First-principles data

We ran DFT-PBEsol on Cr₃Nb₂Hf₃N₈ (space group Pm) and found that its avg. NN distance at the Hf site (6 neighbors) is 2.199 Å.